When the gas-phase bond fission of WOF yielding WF + O is calculated with PBE0-D3(BJ)//ωB97X-D3(BJ) (remark: not checked against measurements), the bond strength (BDE, 0 K) is 7.53 eV.
We ran r2SCAN on a Ga atom (bonded to 4 O; 2.75 Å from the defect) at interstitial H (charge -1; as a hydroxyl; nearest metals Ga at 2.4 Å, Zn at 2.5 Å, Zn at 2.5 Å, In at 2.6 Å and Ga at 2.8 Å) in amorphous In-Ga-Zn-O (In:Ga:Zn = 1:2:1) (remark: such values missed their lab check; a learned potential made the glass; metals trap two of the electrons, and in HSE06 such forms are almost never as stable as charge +1) and found that its C_Q(⁷¹Ga) is 26.9 MHz and its asymmetry parameter of the nuclear quadrupole interaction is 0.80.
We ran PBEsol (partly with r2SCAN force constants) + T-matrix and Boltzmann transport on a silicon dopant on an antimony site (SiSb) in zinc-blende gallium antimonide (space group F4̄3m) (charge state -1, free-carrier scattering neglected) (remark: the same calculation in r2SCAN missed its lab check on dopants that give free carriers; the defect's scattering is probably a little low; the host's gap nearly or wholly closes in this functional) and found that its defect concentration for a 10% reduction in lattice thermal conductivity at room temperature is 2.8e+19 per cm³ and its defect concentration for a 50% reduction in lattice thermal conductivity at room temperature is 3.8e+20 per cm³.
When a beryllium substitutional (BeC) in carbon (space group Fd3̄m) (total magnetic moment 1 μB for q = -1 and 0 μB for q = -2) is calculated with r2SCAN (remark: this method missed its lab check), the (−2/−1) defect level above the top of the valence band is 1.82 eV and the (−2/−1) defect level below the bottom of the conduction band is 2.53 eV.